- zinc-blende BeS (F-43m): HSE06 hybrid DFT N_v*K* for holes (HSE06) 2.4, minimum effective mass of holes over all directions at the HSE06 level 0.77 m_0, largest eigenvalue of the HSE06 hole effective mass tensor 0.77 m_0, HSE06 minimum direct VB1–VB2 splitting near the VBM 0.00 eV, assured valence-band Fermi surface complexity factor N_v*K* from HSE06 2.4, assured HSE06 hole DOS effective mass 1.38 m_0
- Hf4N5 (hafnium nitride) (I4/m, tetragonal): r2SCAN+rVV10 bulk modulus 234 GPa